Computed values

## BaCuSi$_2$ (#59)
r2SCAN meta-GGA results
imaginary part of the dielectric constant due to interband transitions at 3 eV: 18
imaginary part of the dielectric constant due to interband transitions at 5 eV: 6.7

## Ca$_3$Ge$_4$Pt$_2$ (#12)
r2SCAN meta-GGA results
imaginary part of the dielectric constant due to interband transitions at 0.5 eV: 29
imaginary part of the dielectric constant due to interband transitions at 0.75 eV: 30
imaginary part of the dielectric constant due to interband transitions at 1 eV: 28
imaginary part of the dielectric constant due to interband transitions at 1.25 eV: 29
imaginary part of the dielectric constant due to interband transitions at 1.5 eV: 23
imaginary part of the dielectric constant due to interband transitions at 2 eV: 15